First-principles data

formula	space group	functional	calculated band gap Eg [eV]
GeSi3O8	Cmmm	HSE06@PBE	5.9